First-principles data

[r²SCAN] NaAlPb2O6 (space group R3, no. 146), Na_Al^0 defect, 40-atom cell, chemical potentials of the pure elements: ΔEf = 8.7 eV
[MS0] ScIrBi (space group F-43m), neutral Ar interstitial, 24-atom cell, from the pure elements (remark: doubtful: it includes the strain energy of another functional's geometry): ΔEf = 4.5 eV
[PBEsol] In2SnBr2I2 (space group P-1, no. 2), Sn_In^0 defect, 35-atom cell, chemical potentials of the pure elements: ΔEf = 1.0 eV
[PBEsol] Y8CoIn3 (space group P63mc, no. 186), O_i^0 defect, 24-atom cell, chemical potentials of the pure elements: ΔEf = -4.1 eV